Calculated properties

Within scalar-relativistic r²SCAN, a pair of neutral Be and Lu atoms in vacuum (lowest electronic state found, positive when Lu carries the partial positive charge) is found to have an electric dipole moment at an internuclear distance of 1 Å of 3.56 D, an electric dipole moment at an internuclear distance of 1.1 Å of 3.68 D, an electric dipole moment at an internuclear distance of 1.2 Å of 3.63 D, an electric dipole moment at an internuclear distance of 1.3 Å of 3.44 D, an electric dipole moment at an internuclear distance of 1.4 Å of 3.20 D and an electric dipole moment at an internuclear distance of 1.5 Å of 3.04 D.

Within DD-PBE0 on r²SCAN+rVV10 geometries, rutile TiO2 with 1 Sc for Ti and 1 interstitial Li in 8 formula units (lowest arrangement found, stress-free, space group P1) (remark: not checked against measurements) is found to have a computed band gap of 3.49 eV.

Within r²SCAN+rVV10, a free-standing (100) film of 2 cation layers cut from polar orthorhombic (Pca21) HfO2 (polar axis c, with 2 × (O replaced by 2 F) on each face per 25 Å² cell) (remark: not checked against measurements) is found to have a layer-resolved ECoN averaged over both slab faces, cation layer 1 from the surface of 6.6.

Within HSE06 hybrid DFT, an Ag$_{In}$ center in rhombohedral ZnInGaO$_{4}$ (IGZO) (space group R3m, no. 160) (remark: a charge may not be stable) is found to have a maximum stable charge state, q$_{max}$ of 2 e.

Within r²SCAN on HSE06 geometries, an As$_{N}$ center in β-trisilicon tetranitride (charge +1, spin 1/2, on the N site with 3 Si at a mean 1.73 Å, about C3h symmetry, nucleus: Si with 4 N at 1.72 to 1.74 Å, 3.98 Å from the atom with the most spin, mean of 6 alike) (remark: this charge is never the stable one; the isotropic part lacks core polarization) is found to have a ²⁹Si isotropic hyperfine coupling constant of -0.79 MHz and an A$_{dip}$(²⁹Si) (A∥ = A$_{iso}$ + 2A_dip) of -0.20 MHz.

Within transition-state theory on rev-vdW-DF2//r²SCAN+rVV10, the reaction butanal → butanal* (bound by its C and its O) on a-MoO$_{3}$ with 4.1 OH/nm² (Mo native oxide model) (A = 1.46 nm², P = 10 Pa) (remark: this method missed its lab check on sticking probabilities; a lower path may exist; one patch of a glass that a learned potential made; with estimated vibrations) is found to have a log10 of the surface reaction rate constant relative to the adsorbed state, k in s⁻¹, T = 250 °C of 0.4.

Within RPBE on r²SCAN geometries, an Ag$_{Mo}$ center in tetragonal MoSi$_{2}$ (moly disilicide) (space group I4/mmm, no. 139) (chemical-potential range limited by precipitation of the pure elements or by vacancies forming spontaneously, without other compounds as competing phases) (remark: not checked against measurements; may not be converged with the cell's size) is found to have a defect formation energy of dissolved Ag, Mo-rich chemical potentials, bulk Ag reference of 4.05 eV and a defect formation energy of dissolved Ag, Si-rich chemical potentials, bulk Ag reference of 2.67 eV.

the gas-phase ion-pair formation e⁻ + Al(C5Me5)Me2 → AlMe2⁺ + C5Me5⁻ + e⁻ was studied in ωB97M-V//ωB97X-D3(BJ) (remark: not checked against measurements), where its thermodynamic energy threshold E$_{thr}$ at 0 K equals 8.13 eV.

SiH3(NMe2) adsorbed on TiN(111), with a full layer of O in the places of the next N, and H on one O in three (molecular adsorbate, areal density 1.08 nm⁻²) was studied in vdW-DF2 (remark: not checked against measurements; an idealized termination), where its binding energy to the surface (negative if bound) equals -0.81 eV.

Within harmonic transition-state theory on RPBE//rev-vdW-DF2, the bond scission of adsorbed Co(CO)(NO) that gives Co(NO)* and CO* on the Si-terminated (111) surface of CoSi$_{2}$ (remark: no saddle, as the path falls straight to the products) is found to have a 200 °C forward rate constant, log10(k/s⁻¹) of 9.7, a 300 °C forward rate constant, log10(k/s⁻¹) of 10.5, a 400 °C forward rate constant, log10(k/s⁻¹) of 11.0 and a 300 °C reverse rate constant per site at unit coverages, log10(k/s⁻¹) of 0.2.

the gas-phase reaction Si(GeH3)(OMe)3 → Si(OMe)3 + GeH3 was studied in PBE0-D3(BJ), where its bond dissociation enthalpy at 298 K equals 311.8 kJ mol⁻¹ and its molar reaction entropy Δ_rS_m at 298 K and 1 bar equals 159 J/(mol K).

the oxidative addition reaction RhH(CO)$_{3}$ + HCl → RhH$_{2}$Cl(CO)$_{3}$ in the gas phase was studied in ωB97X-D3(BJ), where its Hirshfeld charge on Rh in the product equals 0.25 e.

Within B2GP-PLYP-D3(BJ)//ωB97X-D3(BJ), the CF$_{2}$⁻ + CHF$_{2}$ fragmentation channel in DEA to gaseous CHF$_{2}$CF$_{2}$ (parent molecule: 1,1,2,2-tetrafluoroethyl radical) (remark: not checked against measurements) is found to have a thermodynamic energy threshold E$_{thr}$ at 0 K of 2.10 eV.

Within DFT-LDA, tin-alloyed rutile TiO$_{2}$ containing 1 Sn in place of Ti per 8 formula units (stress-free, space group C2/m, the ideal rutile cell's axes a ≤ b, single domain at 0 K and fixed strain) (remark: the same calculation in r2SCAN+rVV10 missed its lab check; undoped rutile TiO2 comes out much too soft) is found to have a lowest principal value of the static dielectric constant κ of 179, a middle eigenvalue of the static dielectric tensor of 187 and a largest principal zero-frequency dielectric constant of 650.

An O atom (bonded to 1 In, 2 Ga and 1 Zn; 3.52 Å from the defect) at interstitial H (charge +1; as a hydroxyl; nearest metals Zn at 2.5 Å, Ga at 2.5 Å, In at 2.6 Å, Ga at 2.7 Å and In at 2.8 Å) in amorphous mixed oxide of indium, gallium and zinc in the atomic proportions 2:1:1 was studied in r2SCAN meta-GGA (remark: not checked against measurements; a learned potential made the glass; without the cell's charged background, about 0.2 eV higher per unit of positive charge; with the core hole its sign may differ), where its initial-state oxygen 1s core-electron binding energy minus its mean value in the film without defects equals 0.10 eV and its initial-state chemical shift of the O 1s XPS binding energy from the same atom's defect-free value equals -0.08 eV.

A Pb$_{Ga}$ center in GaN (gallium(III) nitride) (total magnetic moment 0 μB for q = +1 and 1 μB for q = 0) was studied in HISS, where its generalized coordinate change ΔQ, charge states +1/0 equals 1.16 amu^½ Å and its maximum ionic displacement between the +1 and 0 charge states equals 0.15 angstrom.